Simulation summary

tetragonal Ca2AgAl7 [P4mm], Pb substituting for Ag, 1/4 substitution / r²SCAN+SOC (remark: doubtful) / substitution energy 1.0 eV